Computed values

an O vacancy near the interface of orthorhombic HfO2(100) on amorphous SiO2 (4.5 Å into orthorhombic HfO2 from interface 2, site bonded to 3 Hf) was studied in HISS (remark: one site in one model; a metastable level in HSE06; the same calculation in HSE06 missed its lab check), where its ε(0/-1) above the valence band of orthorhombic-phase HfO2 equals 6.11 eV and its ε(-1/-2) above the valence band of orthorhombic-phase HfO2 equals 6.13 eV.